Simulation summary

Within r2SCAN, Pd4Cu7Au (P-3m1) is found to have a permittivity at 633 nm (ε1) of -10 and a permittivity at 633 nm (ε2) of 15.